rhombohedral lithium niobate (LiNbO$_3$) (space group #161) (LiNbO$_3$-type, uniaxial strain perpendicular to (0001), lateral lattice parameters fixed) was studied in DFT (r2SCAN) (remark: past the first instability in r2SCAN), where its normal stress σ along the in-plane [2$\bar{1}$$\bar{1}$0] direction at the highest point of the stress-strain curve (σ > 0 in tension) equals 4.83 GPa, its in-plane normal stress perpendicular to [2$\bar{1}$$\bar{1}$0] at maximum stress (tension positive) equals 4.83 GPa, its shortest Nb–O bond length at peak stress among bonds present in the unstrained crystal equals 1.85 Å, its largest separation of initially neighbouring niobium and oxygen atoms at the highest stress reached equals 2.41 Å, its shortest Li–O bond length at peak stress among bonds present in the unstrained crystal equals 2.12 Å and its largest separation of initially neighbouring lithium and oxygen atoms at the highest stress reached equals 2.43 Å. An O interstitial in CuAu-I ordered In$_{0.5}$Ga$_{0.5}$As (space group #115) (ordered alloy, lowest-energy configuration along the migration path) was studied in DFT-PBEsol (remark: a rival form or path lies close; not checked against measurements), where its P$_{min}$ (q = 0), lowest principal value of the elastic dipole tensor P$_{ij}$ (P > 0 for expansion) equals 2.3 eV, its intermediate eigenvalue of the elastic dipole tensor in charge state 0 (positive for lattice expansion) equals 2.4 eV and its highest principal component of the elastic dipole tensor, P$_{max}$ (charge state 0, positive for expansion of the host) equals 10.4 eV. Within r2SCAN+rVV10, the etch step CH3Cl(g) → CH3 (on 1 N) + Cl (on 1 Ga) (CH3Cl breaking its C-Cl bond) on (10$\bar{1}$0) face of GaN with no preadsorbed species (0.99 nm² surface cell) is found to have a chlorine–carbon separation in the transition state for the bond that breaks of 2.41 Å and a lower bound on the imaginary frequency of the transition state of 443 cm⁻¹. An O substitutional in germanium (Ge) (overall spin moment 0 μB when the defect charge is 0, 1 μB when it is -1) was studied in DFT (r2SCAN) (remark: it has rearranged away from the named sites; depends on the cell's size; such values missed their lab check), where its emission linewidth at 0 K for electron capture by the 0 charge state equals 0.07 eV and its emission FWHM at 0 K for hole capture in charge state -1 equals 0.05 eV. Within rev-vdW-DF2, SiHCl$_3$* → SiHCl$_2$* + Cl* on Mo(111) (remark: not checked against measurements) is found to have a ΔE$_{rxn}$ (species adsorbed separately) of -2.89 eV. Within r2SCAN + spin-orbit coupling, Hf3Si2 (space group P4/mbm) (r2SCAN structure) is found to have a ⟨v$_F$⟩ of 3.71 ×10⁵ m/s. Within hybrid DFT (HSE06), an O vacancy neighboring an O vacancy in baddeleyite (zirconium dioxide) (charge +1, spin 1/2, on the O site with 4 Zr at a mean 2.21 Å and the O site with 3 Zr at a mean 2.09 Å, about C1 symmetry, nucleus: O with 4 Zr at 2.14 to 2.30 Å, 6.09 Å from the atom with the most spin) is found to have an isotropic hyperfine interaction with the oxygen-17 nucleus of -12.3 MHz, a ¹⁷O dipolar hyperfine coupling T (A∥ = a$_{iso}$ + 2T) of -1.34 MHz, a ¹⁷O quadrupolar coupling constant C$_Q$ of -1.02 MHz, an asymmetry parameter η of 0.46, a site spin magnetisation (Voronoi-cell integration) of 0.010 electrons and a l = 0 projected spin population in the atom's PAW sphere of 0.001 electrons. Within r2SCAN+rVV10, the band of the bend of OH bonded to two Al (the 3rd highest in wavenumber of 5 such; 4 modes per cell) at the reacting site after the step O-H* + MoCl5 → O-MoCl4* + HCl on hydroxylated α-Al$_2$O$_3$(0001) surface with 15.3 bridging OH groups per nm² (cell area 1.4 nm²) (remark: such values missed their lab check in r2SCAN+rVV10; the product may have lower forms) is found to have a harmonic band position averaged over modes with intensities as weights of 889 cm⁻¹ and a harmonic wavenumber with deuterium substituted for hydrogen of 656 cm⁻¹. gaseous ZrF⁻ (triplet, anion of: zirconium monofluoride) was studied in ωB97X-D3(BJ), where its Hirshfeld charge on Zr equals -0.65 e, its Hirshfeld charge on F equals -0.35 e, its Hirshfeld atomic spin population of zirconium equals 1.98 and its Hirshfeld atomic spin population of fluorine equals 0.02. The band of the O-H stretch of OH bonded to Si (one mode per cell) at the reacting site after the step O-SiH2I* + H2O → O-SiH2(OH)* + HI (earlier: SiH2I2 binds at O-H and loses I as HI) on α-cristobalite SiO2(101) with 4.9 single silanols per nm² (1.6 nm² cell) was studied in r2SCAN+rVV10 (remark: not checked against measurements; the product may have lower forms), where its infrared intensity I$_⊥$ (per cell, field perpendicular to the surface plane) equals 7.1 km/mol. An S atom (in C4H4S; bonded to C, and to 2 Ru of the surface) of reacted thiophene (rearranged) on bare Ru(0001) (coverage 0.99 per nm²) was studied in PBEsol ΔSCF on r2SCAN+rVV10 geometries (remark: its lab check passed, but had no case like this; other products may be lower), where its S 2p3/2 core-level binding energy relative to E$_F$ (calibrated against one experimental peak) equals 162.49 eV. dissociative ionization of gaseous SiHF into SiF + H⁺ + 2 e⁻ by electron impact was studied in ωB97M-V//ωB97X-D3(BJ) (remark: not checked against measurements), where its thermochemical onset at 0 K equals 16.63 eV. Within LAK on r2SCAN geometries, an O atom (of a hydroxyl; neighbours Zn at 1.94 Å (which has 5 O), In at 2.11 Å (5 O); H at 1.017 Å; 1.02 Å from the defect) at interstitial H (charge +1; as a hydroxyl; nearest metals Zn at 2.3 Å, In at 2.4 Å, Ga at 2.5 Å, Zn at 2.7 Å and In at 3.0 Å) in amorphous indium gallium zinc oxide with an atomic ratio of In:Ga:Zn = 4:2:3 (remark: such values missed their lab check; a learned potential made the glass; includes a lasting rearrangement of the glass) is found to have a C_Q (e²qQ/h) of ¹⁷O of 4.35 MHz and an electric field gradient asymmetry parameter of 0.36. the gas-phase reaction Zr2I8 → 2 ZrI4 was studied in r2SCAN+rVV10//PBE0-D3(BJ) (remark: not checked against measurements), where its ΔH$_{diss}$(298 K) equals 27.8 kJ mol⁻¹. Within DFT (r2SCAN), a freestanding 3.07 nm (111) film of cubic cobalt disilicide (CoSi$_2$) (space group #225) (30-atomic-layer slab, Si-terminated on both sides, unrelaxed spacing of 0.77 Å to the subsurface Co layer, T = 300 K, transport along [10$\bar{1}$], projected onto atomic spheres) is found to have a G$_{surf}$/G$_{total}$ (ballistic, surface states having over 75% of their weight within 5 Å of the surface) of 6 %. an isolated H adatom on Ir(111) was studied in transition-state theory on RPBE with r2SCAN+rVV10's prefactor (remark: the same calculation in r2SCAN+rVV10 missed its lab check on barriers), where its per-path rate constant for hopping in the lowest-barrier direction at 25 °C equals 1.1e+11 s⁻¹, its per-path rate constant for hopping in the lowest-barrier direction at 100 °C equals 3e+11 s⁻¹ and its per-path rate constant for hopping in the lowest-barrier direction at 250 °C equals 1e+12 s⁻¹. decomposition of adsorbed Al(C$_2$H$_5$)Cl to adsorbed AlCl and adsorbed C$_2$H$_5$ on Al/Co-terminated CoAl(110) was studied in RPBE//rev-vdW-DF2 (remark: this method puts whole depositions too far uphill), where its ΔE$_{rxn}$ (species adsorbed separately) equals -0.03 eV. Within HSE06 ΔSCF on r2SCAN geometries, a Ga atom (with a share of the trapped electrons; neighbours O at 1.83, 1.88 and 1.88 Å; nearest metal In at 2.74 Å; 6.31 Å from the defect) at interstitial H (charge -1; as a hydroxyl; nearest metals In at 2.7 Å, In at 2.8 Å, In at 2.8 Å, Ga at 2.8 Å and Ga at 2.9 Å) in amorphous InGaZnO4 of low density (4.75 g/cm³) (remark: not checked against measurements; a learned potential made the glass; it may ionize in a larger cell; metals trap two of the electrons, and in HSE06 such forms are almost never as stable as charge +1; includes a lasting rearrangement of the glass; without the cell's charged background, about 0.2 eV higher per unit of positive charge) is found to have a Ga 2p core-level shift (CLS) from the mean Ga binding energy in the pristine film of -0.67 eV. interstitial H near the interface of Si2N2O on Si(001) (4.5 Å into the amorphous Si2N2O from interface 2, bonded to 1 N at charge +1, bonded to 2 Si at charge -1) was studied in TASK (remark: one site in one model; shallow levels aren't counted; its depth differs with its charge), where its stable charge state throughout the Si band gap equals 1 e. an atomic N adlayer on the Sc/Si-terminated ScSi(010) surface (c < a < b) (surface cell area 1.16 nm²) was studied in optB88-vdW//rev-vdW-DF2 (remark: not checked against measurements; the surface itself rearranges; the thin slab's top layer has slid), where its ΔE$_f$ per adsorbate at 13.8 nm^-2 vs. N$_2$(g), mean equals -1.53 eV. Within PBE0-D3(BJ) on r2SCAN+rVV10 geometries, the reaction Si-H + H2O → Si-OH + H2 of one molecule with one Si-H bond in silicon-rich hydrogenated amorphous silicon nitride (SiN:H) with 13% H (modelled as Si52N56H16) (at one 1.48 Å bond picked as typical, with the attacked Si bonded to 1 H and 3 N, and the leaving H to 1 Si) (remark: not checked against measurements; the glass is a bond-switching model) is found to have a relative energy ΔE of the reactant complex (free gas + empty glass = 0) of -0.51 eV. Within harmonic transition-state theory on RPBE//rev-vdW-DF2, the reaction CHC(O)CHC(C)O* → CC(O)CHC(C)O* + H* on Rh(211) is found to have a log10(k$_1$/s⁻¹), forward step, T = 200 °C of 9.3, a log10(k$_1$/s⁻¹), forward step, T = 300 °C of 10.0, a log10(k$_1$/s⁻¹), forward step, T = 400 °C of 10.6 and a log10(k$_{rev}$/s⁻¹) at 300 °C, per site at unit coverages of 3.7. Within r2SCAN on HSE06 geometries, an Au substitutional neighboring a H interstitial in silicon (Si) (charge -1, spin 1/2, about C1 symmetry, nucleus: Au with 1 H at 1.62 Å and 4 Si at 2.39 to 2.45 Å, part of the defect, 2.45 Å from the atom with the most spin) (remark: transition-metal guests' couplings missed their lab check; the orbital term is left out, and may be large) is found to have a ¹⁹⁷Au Fermi contact term a$_{iso}$ of -26.5 MHz and a ¹⁹⁷Au hyperfine anisotropy parameter (A$_∥$ − a$_{iso}$)/2 of 18.0 MHz. polar orthorhombic (Pca21) HfO2 (clamped to the polar phase's (111) plane at +3% biaxial strain, in its own lowest orientation) was studied in HSE06 on r2SCAN+rVV10 geometries (remark: not checked against measurements), where its shift of the highest occupied level from its position in the polar Pca2_1 film, using anion alignment equals 0.00 eV and its conduction-band offset relative to the polar Pca21 film (anion-aligned) equals 0.00 eV.